Task: estimate the RPBE ΔSCF on r²SCAN+rVV10 geometries result for an S atom (bonded to 2 H, and to Ni of the surface) of intact adsorbed H2S on pristine NiAl (110) facet (coverage 1.08 per nm²) (remark: not checked against measurements).
Answer: work-function-corrected S 2p3/2 binding energy shift vs. S with 2 bonded H neighbours in H2S vapour (Φ of the adsorbate-free surface added) -1.63 eV

Task: estimate the r²SCAN+rVV10 result for polar orthorhombic (space group No. 29) ZrO2 with Ge on 6.25% of cation sites and uncompensated V_O on 1.56% of the O sublattice (stress-free, one quasi-random Zr30Ge2O63 cell, uniform polarization reversal through the tetragonal structure).
Answer: cell volume per cation at the saddle point 33.99 Å^3 and computed band-gap energy (at the transition state) 3.27 eV

Task: estimate the r²SCAN molecular dynamics result for a recoiling Si atom in Si (Fd-3m) (bonded to 4 Si, 144-atom cell at 0 K, kicked along [0.69 1 -0.38], 54° from pointing at a bonded neighbour, on a line that passes 1.2 Å from the Si atom 4.3 Å ahead, one trajectory after a recoil of 11.9 eV) (remark: from the last frame, without relaxing).
Answer: final number of silicon vacancies (V_Si) 1, final N_int + N_off-site + N_antisite 1, like-atom replacement count 1 and distance between the initial and final positions of the primary knock-on atom (PKA) 4.8 Å

Q: What does RPBE//rev-vdW-DF2 give for the dissociation of adsorbed SiCl2SiCl3 into adsorbed SiCl3 and SiCl2 on the Si-terminated TaSi2(10-12) surface?
A: The ETS − EIS, with the adsorbed reactant as initial state is 0.82 eV.

Task: estimate the DFT-r2SCAN result for germanium at the silicon position paired with carbon at the silicon position (Ge_Si–C_Si) in beta-silicon nitride (No. 176) (charge -2).
Answer: net Bader charge of one silicon atom located 3.8 Å from the centre of the defect 3.10 e, net Bader charge of one silicon atom located 3.9 Å from the centre of the defect 3.10 e, net Bader charge of one nitrogen atom located 4.1 Å from the centre of the defect -2.33 e and net Bader charge of one nitrogen atom located 5.0 Å from the centre of the defect -2.31 e

Task: estimate the DFT-HSE06 result for iron at the gallium position (Fe_Ga) in corundum-type gallia (remark: a charge may not be stable; this method missed its lab check on levels).
Answer: ZPL of the conduction-band-to-defect transition (initial charge state +1) 3.68 eV, reorganization energy for electron capture by the q = +1 defect 1.19 eV, mean energy of the phonons coupled to electron capture by a center of charge +1 78 meV, lower limit of the Huang-Rhys parameter for electron capture at q = +1 15.3, classical barrier height Eb for radiationless electron capture at defect charge +1 1.32 eV and emission peak energy for radiative electron capture in charge state +1 2.50 eV

Task: estimate the PBE0-D3(BJ) result for the gas-phase reaction Si(NHMe)4 → SiH(NHMe)3 + HN=CH2 (remark: not checked against measurements).
Answer: one-step activation enthalpy at 298 K 322.3 kJ/mol and single-step entropy of activation, ΔS‡, at 298 K and 1 bar -10 J/(mol K)

Task: estimate the r²SCAN+SOC result for Mo3Sb7 (molybdenum antimonide) (No. 229) (r2SCAN structure).
Answer: average Fermi velocity 2.10 ×10⁵ m/s

Q: What does one-shot HSE06 on r²SCAN+rVV10 orbitals and geometries give for a vacuum-separated Hf0.5Zr0.5O2 (001) slab containing 6 cation layers and constructed from the monoclinic structure (space group P21/c) (Hf and Zr in alternate planes, at +3% biaxial strain, bare) (remark: not checked against measurements; the k-mesh can miss a band edge)?
A: The EA (bulk band edge, mean of both faces) is 2.79 eV.

Task: estimate the r²SCAN + Boltzmann transport with a constant mean free path result for C15 HfW2 (No. 227) (r2SCAN structure) (remark: not checked against measurements).
Answer: orbital magnetoresistance with the field perpendicular to the current (three-axis average, field × mean free path = 100 T nm) 0.76 %, orbital magnetoresistance with the field perpendicular to the current (three-axis average, field × mean free path = 1000 T nm) 26 %, longitudinal Lorentz-force magnetoresistance Δρ/ρ0 (three-axis mean, B × mean free path = 100 T nm) 0.11 % and longitudinal Lorentz-force magnetoresistance Δρ/ρ0 (three-axis mean, B × mean free path = 1000 T nm) 4.0 %

Task: estimate the optB88-vdW//rev-vdW-DF2 result for the reaction Mo(EtCp)* + O* → Mo(cyclo[C(CH2CH2)CHCHCHCH])* + OH* on Mo(110) (remark: this method puts whole depositions too far uphill).
Answer: reaction energy with each species adsorbed separately 0.83 eV

Q: What does B3LYP-D4/C-PCM with no outer waters give for [FeCl4]⁻(aq) (tetrahedral, sextet)?
A: The highest normal-mode frequency (harmonic) is 354 1/cm.

Task: estimate the HISS result for nitrogen substituting for oxygen in amorphous gallium zinc oxide with Ga:Zn = 1:5 (at an O site originally bonded to Ga at 1.80 Å, Ga at 1.82 Å, Zn at 1.96 Å, Fermi level at the conduction band minimum, against ½N2 and ½O2) (remark: a learned potential made the glass; not checked against measurements, and a related check on crystals missed; one site in one model).
Answer: E_form, charge state -1 3.80 eV

Q: What does DFT-r2SCAN give for rhenium at the aluminum position (Re_Al) in wurtzite aluminum nitride (No. 186)?
A: The Bader charge of the Re atom in charge state -2 is 0.22 e.

Q: What does DFT-HSE06 give for interstitial O in HfO2 (Pca21) (charge -1, spin 1/2, about C1 symmetry, nucleus: O with 1 O at 2.00 Å and 4 Hf at 2.07 to 2.88 Å, part of the defect and with the most spin) (remark: this charge is never the stable one; the electron may be partly the host's own)?
A: The principal component of A(¹⁷O) with the smallest absolute value is 26.0 MHz, the ¹⁷O principal hyperfine coupling constant (middle by magnitude) is 27.2 MHz, the ¹⁷O HFC principal value Aii (greatest in magnitude) is -246 MHz and the core correction A1c to the ¹⁷O Fermi-contact hyperfine coupling is 78.4 MHz.

Q: What does RPBE give for a single Cu adatom on Ga-substituted Co(0001) (Ga in 1/4 of the top layer) (remark: not checked against measurements; the added element's arrangement is assumed)?
A: The adatom migration barrier for hopping in the most favorable direction is 0.332 eV.

Q: What does DFT-r2SCAN give for wurtzite-structure AlN containing 8.33 at.% calcium and 8.33 at.% hafnium relative to total cations ((0001) film at +1% biaxial strain, one quasi-random Al40Ca4Hf4N48 cell) (remark: not checked against measurements)?
A: The longitudinal wave velocity along the c axis at constant electric displacement is 8.73 km/s.

Task: estimate the DFT-HSE06 result for Mo2IrB2 (Pnnm) (r2SCAN structure, axes c < a < b).
Answer: ρ₀λ product along a (constant mean free path approximation) 19.9 ×10⁻¹⁶ Ω m², (ρ₀λ)_b, constant mean free path 11.5 ×10⁻¹⁶ Ω m², ρ₀λ product along c (constant mean free path approximation) 18.5 ×10⁻¹⁶ Ω m² and ρ·λ (constant-MFP model, with ρ taken as 3/Tr σ) 15.7 ×10⁻¹⁶ Ω m²

Task: estimate the ωB97M(2)//PBE0-D3(BJ) result for the gas-phase reaction Al(C2H5)2(CH3O) → AlH(C2H5)(CH3O) + C2H4 (remark: the same calculation in ωB97M-V missed its lab check on main-group barriers).
Answer: ΔH‡(298 K), single step 156.0 kJ/mol

Q: What does DFT-r2SCAN give for an O atom (bonded to 2 In, 1 Ga and 1 Zn; 3.62 Å from the defect) at interstitial H (charge +1; as a hydroxyl; nearest metals Zn at 2.5 Å, Zn at 2.6 Å, In at 2.6 Å, In at 2.6 Å and In at 2.8 Å) in amorphous In-Ga-Zn-O (In:Ga:Zn = 5:1:6) (remark: such values missed their lab check; a learned potential made the glass; the sign means little, as η is near 1)?
A: The ¹⁷O QCC (C_Q) is -2.30 MHz and the EFG asymmetry parameter η is 0.91.

Q: What does scalar-relativistic PBE0 give for an isolated pair of neutral Cr and Kr atoms (lowest electronic state found, head-on collision, by centre-of-mass energy) (remark: not checked against measurements)?
A: The apsis of the collision at 1000 eV is 0.564 Å and the apsis of the collision at 3000 eV is 0.3901 Å.

Q: What does RPBE at r²SCAN's lattice give for carbon at the oxygen position (C_O) in bixbyite indium sesquioxide (No. 206) (charge +2, C1 symmetry, local vibrational mode: the 2nd highest of 3, mainly a stretch of O-C) (remark: its lab check passed, but had no case like this)?
A: The harmonic wavenumber ν̃ is 1249 1/cm.

Q: What does detailed balance with unit sticking on optB88-vdW//rev-vdW-DF2 give for surface-bound CH3CH2CH3 on silicon-terminated Mo5Si3(110) (remark: the same calculation in rev-vdW-DF2 missed its lab check on binding energies)?
A: The log10(k_des/s⁻¹) at 200 °C is 11.0, the log10(k_des/s⁻¹) at 300 °C is 11.6 and the log10(k_des/s⁻¹) at 400 °C is 12.0.

Q: What does r²SCAN+rVV10 give for the reaction HfCl4 → HfCl3* + Cl* at a full inhibitor layer of bis(dimethylamino)dimethylsilane (bound by SiMe2(NMe2)2 → SiC4H12N* + C2H6N*; 1.3 per nm²) on W (110), bare (1.48 nm² cell) (remark: not checked against measurements; the inhibitors move aside, over an unknown barrier; the top may be a constrained point on the way into the layer)?
A: The apparent barrier (transition state vs. separated reactants) is -0.29 eV and the change in transition-state energy on inhibition, inhibited minus uninhibited, most favourable site on each surface is 2.73 eV.

Q: What does DFT-r2SCAN give for the self-trapped-hole peroxide state (q = +2) in a-In-Ga-Zn-O with In:Ga:Zn = 4:1:1 (charge +2, as a peroxide ion, with O bonded to Zn at 2.01 Å, Zn at 2.02 Å, and O bonded to Zn at 2.09 Å, In at 2.13 Å, Zn at 2.35 Å) (remark: a learned potential made the glass)?
A: The distance between the two bonded oxygen atoms is 1.509 Å, the highest local vibrational mode frequency of the defect (harmonic, frozen host) is 833 1/cm and the avg. Bader charge per atom of that O is -0.70 e.

Q: What does CCSD(T)//ωB97X-D3(BJ) give for the abstraction SnCl4(g) + H(g) → SnCl3(g) + HCl(g) (remark: the same calculation in ωB97M-V missed its lab check on activation energies; its basis overbinds saddles with such heavy atoms, so the barrier is probably too low)?
A: The enthalpic barrier at 298 K from infinitely separated reactants along the doublet reaction path is 33.6 kJ/mol.

Q: What does PBE0-D3(BJ) give for the gas-phase reaction ReCp(vtms)(CO)2 → ReCp(vtms)(CO) + CO (vtms: vinyltrimethylsilane) (remark: not checked against measurements)?
A: The bond-breaking enthalpy at 298 K is 232.6 kJ/mol and the molar reaction entropy Δ_rS_m at 298 K and 1 bar is 140 J/(mol K).

Task: estimate the r²SCAN+SOC result for CrB-type tantalum monoboride (remark: not checked against measurements).
Answer: specific Sharvin conductance, (111) plane 0.432 ×10¹⁵ S/m² and orientation-averaged ballistic conductance per unit area 0.446 ×10¹⁵ S/m²

Q: What does B3LYP-D4/C-PCM with no outer waters give for the aqueous [Ce(H2PO4)(H2O)8]³⁺ ion (tricapped trigonal prismatic, singlet, ligand bound by 1 phosphoryl O, protonated at phosphoryl O ×2; ligand, in any protonation state: phosphate)?
A: The bond length from Ce to the ligand's phosphoryl O is 2.204 Å, the minimum Ce–O(H2O) bond distance is 2.453 Å and the maximum Ce–O distance to coordinated water is 2.524 Å.

Q: What does DFT-PBEsol give for an individual Cu ad-atom on Cu(100) whose topmost layer has one in four atoms replaced by Pt (remark: the same calculation in r2SCAN+rVV10 missed its lab check on metal adatoms; the added element's arrangement is assumed)?
A: The adatom binding energy relative to the free atom (negative = bound) is -3.470 eV.

Task: estimate the HSE06 on HSE06+D3(BJ) geometries result for an S atom (bonded to 1 O at 1.53 Å and 3 Mo at 2.37 to 2.39 Å; 1.5 Å from the defect's centre; 1.3 Å into the monolayer MoS2 from the interface) at an O dangling bond (backed by one Al) (charge +1; 0.2 Å into the amorphous Al2O3 from the interface) in a stack of amorphous Al2O3 on single-layer MoS2 (remark: one small model of the interface; atoms move off their sites).
Answer: IAO partial charge on S in the ground state 0.62 e

Task: estimate the PBE0-D3(BJ) result for the gas-phase reaction ZrI(OMe)3 → ZrI(OMe)2 + OMe (remark: not checked against measurements).
Answer: bond-breaking enthalpy at 298 K 455.1 kJ/mol and molar reaction entropy Δ_rS_m at 298 K and 1 bar 174 J/(mol K)